{"compound": "cubic HfCa₆S₈", "space_group": "Fm3̄m", "system": "neutral point defect Vac_Ca, cell size N_atoms = 30", "method": "r2SCAN", "mean outward displacement of first-shell atoms from the defect site [Å]": 0.051, "largest displacement of a host atom [Å]": 0.076}
{"compound": "tetragonal Ru₂MoTi₃", "space_group": "P4/mmm", "system": "point defect Fe_Ru, 1 out of 8", "method": "PET-OMat-S (machine-learned potential)", "ΔE_sub [eV]": 0.8}
{"compound": "orthorhombic Bi₂Ni₂HfMg", "space_group": "Fdd2", "system": "neutral point defect Hf_Bi, relative to the pure elements, supercell of 24 atoms", "method": "r²SCAN+rVV10", "formation energy E_f [eV]": 1.9}
{"compound": "CrPt", "space_group": "P4/mmm", "system": "(101) surface, 10.8 Å film", "method": "MACE-MPA-0 (machine-learned potential)", "remark": "not the ground state", "specific surface energy [J/m2]": 1.7}
{"compound": "orthorhombic La₂OS₂ (010) surface", "space_group": "Cmc2₁", "system": "d_slab = 7.6 Å", "method": "PBEsol+D3", "VBM depth below vacuum [eV]": 4.5}
{"compound": "monoclinic VNiO₄ (001) surface", "space_group": "C2/m", "system": "d_slab = 12.0 Å", "method": "PBEsol", "remark": "doubtful", "specific surface energy [J/m2]": 0.5}
{"compound": "monoclinic Al₃Ga₂Mg₂ (100) surface", "space_group": "C2/m", "system": "d_slab = 14.2 Å", "method": "mBEEF", "electron work function [eV]": 4.2}
{"compound": "orthorhombic NiEuSi₂ (001) surface", "space_group": "Cmcm", "system": "d_slab = 4.0 Å", "method": "r2SCAN", "remark": "not the ground state", "specific surface energy [J/m2]": 1.3}
{"compound": "trigonal Pb₂MgS₃", "space_group": "P3̄m1", "system": "point defect Se_S (next to 3 Mg and 3 Pb), 1 out of 12", "method": "r2SCAN", "a [Å]": 4.035, "lattice constant c [Å]": 10.14, "⟨d⟩ from the doped site to its 6 NNs [Å]": 2.905, "volume change per atom [%]": 1.029}
{"compound": "SrSiO3", "space_group": "Pm-3m", "system": "Ti substituting for Sr, 1 in 8", "method": "PBEsol", "remark": "doubtful: the result may have an error that comes from the set-up or the analysis", "⟨d⟩ from the doped site to its 12 NNs [Å]": 2.554}
{"compound": "orthorhombic Sc₂PSbO₈", "space_group": "Cmmm", "method": "PBE0", "computed bandgap [eV]": 3.7}
{"compound": "tetragonal Pt₄Fe (100) surface", "space_group": "I4/m", "system": "d_slab = 9.2 Å", "method": "r2SCAN", "average DOS within approximately ±0.2 eV of the Fermi level [states/eV per atom]": 0.975, "spin polarization ratio near the Fermi energy [%]": -21.53, "max. atomic spin moment ms [μB]": 3.586}
{"compound": "monoclinic Sc₆As₂S (110) surface", "space_group": "C2/m", "system": "d_slab = 14.1 Å", "method": "optPBE-vdW", "electron work function [eV]": 3.6}
{"compound": "tetragonal Ga₃AuSc₄", "space_group": "P4/mmm", "system": "point defect Pt_Au, 1 out of 4", "method": "r2SCAN", "average DOS within approximately ±0.4 eV of the Fermi level [states/eV per atom]": 0.577}
{"compound": "monoclinic IrMnCl₆", "space_group": "C2", "system": "two-dimensional crystal, 1-layer-thick film", "method": "r²SCAN+rVV10", "max. atomic spin moment ms [μB]": 4.007}
{"compound": "A15 Mo₃Ge", "space_group": "Pm3̄n", "system": "neutral point defect Vac_Ge, cell size N_atoms = 32", "method": "LDA", "average DOS within approximately ±0.4 eV of the Fermi level [states/eV per atom]": 0.490}
{"compound": "triclinic SnGeTeS₃", "space_group": "P1", "method": "PET-MAD-S 1.6+D3(BJ) (machine-learned potential)", "polycrystalline shear wave velocity [km/s]": 1.765, "θD from elastic constants [K]": 192.5}
{"compound": "Au3AgSn3", "space_group": "R-3", "system": "(10-11) surface, 12.9 Å film", "method": "PET-MAD-S 1.6 (machine-learned potential)", "specific surface energy [J/m2]": 0.6}
{"compound": "monoclinic CaCs₂Se₂", "space_group": "C2/c", "system": "point defect As_Se, 1 out of 12", "method": "HSE06", "computed maximum bandgap in the neighbourhood of the Fermi energy [eV]": 1.396, "computed HOMO-LUMO gap [eV]": 1.396, "total spin moment per cell [μB]": 1}
{"compound": "Mg2Ir2Al", "space_group": "Immm", "system": "neutral Ir vacancy, 30-atom cell", "method": "r2SCAN", "mean outward displacement of first-shell atoms from the defect site [Å]": 0.023, "largest displacement of a host atom [Å]": 0.087}
{"compound": "IrPt7", "space_group": "Fm-3m", "system": "neutral Pt-on-Ir antisite, 32-atom cell, Ir-rich", "method": "SevenNet-l3i5 (machine-learned potential)", "formation energy E_f [eV]": -0.5}
{"compound": "tetragonal Al₄CuCo₂Ru", "space_group": "I4/mmm", "method": "PET-OMat-S (machine-learned potential)", "second-order elastic constant C44 [GPa]": 122.1, "ν_VRH": 0.273, "longitudinal acoustic velocity (polycrystalline average) [km/s]": 6.601, "polycrystalline shear wave velocity [km/s]": 3.689, "θD from elastic constants [K]": 526.9}
{"compound": "cubic AlMn", "space_group": "Pm3̄m", "system": "point defect Be_Al, 1 out of 16", "method": "r²SCAN-L", "average DOS within approximately ±0.4 eV of the Fermi level [states/eV per atom]": 0.752, "spin polarization ratio near the Fermi energy [%]": -21.21, "total spin moment per cell [μB]": 45.2, "max. atomic spin moment ms [μB]": 2.942}
{"compound": "orthorhombic CuAu₂Pd₅", "space_group": "Pbam", "system": "neutral point defect Pd_Cu, relative to the pure elements, supercell of 32 atoms", "method": "SCAN+rVV10", "remark": "doubtful: it includes the strain energy of another functional's geometry", "formation energy E_f [eV]": 0.2}
{"compound": "tetragonal AgLiSO₄ (100) surface", "space_group": "I4̄", "system": "d_slab = 5.1 Å", "method": "HSE06", "VBM depth below vacuum [eV]": 7.8}
{"compound": "orthorhombic CoFeLaAsN", "space_group": "Cmc2₁", "method": "r2SCAN", "magnetization M [μB/atom]": 0.9}
{"compound": "trigonal Pt₂Si", "space_group": "P31m", "system": "point defect Re_Pt (4-fold site), 1 out of 18", "method": "MS-PBEl", "ΔE_sub [eV]": 2.2}
{"compound": "CuCrO2", "space_group": "Cmcm", "system": "Cd substituting for Cu, 1 in 8", "method": "PBEsol", "remark": "doubtful", "total spin moment per cell [μB]": 0.035, "max. atomic spin moment ms [μB]": 2.353}
{"compound": "monoclinic Y₂Mg₉Sr", "space_group": "C2/m", "system": "point defect Ca_Mg (site 2 of 3), 1 out of 27", "method": "PBEsol", "ΔE_sub [eV]": 0.4}
{"compound": "orthorhombic Al₄AgAu₃La₂", "space_group": "C222", "system": "point defect Pb_Al (site 2 of 3), 1 out of 12", "method": "r²SCAN+SOC", "average DOS within approximately ±0.4 eV of the Fermi level [states/eV per atom]": 0.475}
{"compound": "monoclinic Sn₂Ag₄La₃Ge₂", "space_group": "C2/m", "method": "PBEsol", "remark": "doubtful: it relaxed to a cell whose proportions differ from the given one's by over 8%", "average DOS within approximately ±0.4 eV of the Fermi level [states/eV per atom]": 0.322, "GH [GPa]": 48.35, "Young's modulus E in the Hill approximation [GPa]": 121.9, "ν_VRH": 0.260, "longitudinal acoustic velocity (polycrystalline average) [km/s]": 4.281, "polycrystalline shear wave velocity [km/s]": 2.437}
{"compound": "tetragonal Al₃In₄N₇", "space_group": "I4̄m2", "method": "HSE06", "computed maximum bandgap in the neighbourhood of the Fermi energy [eV]": 1.903, "computed HOMO-LUMO gap [eV]": 1.903}